Within HSE06 + a hydrogenic model with r²SCAN's band mass, the Li_i defect in paraguanajuatite (bismuth selenide) (remark: a lower state may be missing; spin-orbit coupling matters here, and is left out; this method missed its lab check) is found to have a transition level above valence band (+1/0) of 0.84 eV and a transition level below conduction band (+1/0) of 0.00 eV. Within r²SCAN, Cl migration by the interstitial mechanism in Pd2Si [P-62m] (on the way Cl takes a site of Pd and pushes that atom out, at the highest saddle for diffusion in three dimensions, Cl next to 1 Si and 4 Pd, host Si/Pd displaced off the lattice sites) (remark: rough, from a coarse k-mesh) is found to have a relaxation volume of 31.9 Å³. Within ωB97M-V/SMD//B3LYP-D4 with 12 explicit outer waters, Bi(NH2OH)2(H2O)6³⁺ (aq) (dodecahedral, singlet, ligand bound by 2 O on N, protonated at amine N ×2; ligand, in any protonation state: hydroxylamine) is found to have a total intrinsic atomic orbital charge on the outer waters of 0.69 e. oxygen vacancy in amorphous In–Ga–Zn–O (In:Ga:Zn = 2:1:2) (N = 161 atoms, sample 1) was studied in r²SCAN (remark: a learned potential made the glass; not checked against measurements; the RPA puts such levels lower in energy), where its transition level below conduction band (+2/0, between each charge's most stable site) equals -0.82 eV. Within RPBE on rescaled r²SCAN geometries, the P_i defect in palladium (Pd) [#225] (p(P2) = 1 bar, compound formation neglected) (remark: not checked against measurements; run without spin, though r2SCAN would give the crystal moments; beyond the dilute limit, so only a formal value) is found to have a log10 of the solubility in P atoms per host atom (100 °C) of 19.6, a log10 of the solubility in P atoms per host atom (400 °C) of 8.6 and a log10 of the solubility in P atoms per host atom (800 °C) of 3.6. Within RPBE//rev-vdW-DF2, surface-bound Ti(CH3)Cl3 on aluminum-terminated Al3Ti(110) (remark: the same calculation in rev-vdW-DF2 missed its lab check) is found to have an adsorption energy (negative if bound) of -0.92 eV and a formation energy (against Ti(s), CH4(g), HCl(g) and H2(g)) of -3.74 eV. Within ωB97M-V//ωB97X-D3(BJ), the gas-phase oxidative addition Pt(acac)2 + CH3OH → PtH(CH3O)(acac)2 (acac: acetylacetonate) (remark: this method missed its lab check on activation energies) is found to have an activation enthalpy at 298 K (from separated reactants, singlet path) of 194.7 kJ/mol. a bilayer of α-In2Se3-type In2Te3 (fourfold side down) in AbBcA CaAbC stacking (stacking written from the bottom layer up, anion sites capitalized) was studied in HSE06-D3(BJ) on r²SCAN+rVV10 geometries (remark: not checked against measurements; a layer's own planes slip at some shifts, so it may keep its form only by symmetry; sensitive to the layer spacing, which this method didn't relax), where its energy relative to AbBcA BcCaB stacking equals 26.54 meV per unit cell.